First-principles data

## monoclinic AuMnSe4 (P2/m), Cd_{Mn} defect, dopant: Cd, 25%
optB88-vdW results
density of states within about 0.4 eV of the Fermi energy: 0.421 states/eV per atom
spin polarization near the Fermi level: -33.82 %
net magnetic moment of the simulation cell (spin only): 6.566 μ_B
maximum local spin moment: 2.319 μ_B

## delafossite CoPtO2, Ta_{Pt} defect, substituted fraction x = 1/7
r2SCAN meta-GGA results
unit cell dimension a: 2.832 Å
length of lattice vector c: 17.91 Å
avg. dopant–NN distance (2 neighbors): 1.978 Å
volumetric strain based on volume per atom: 1.383 %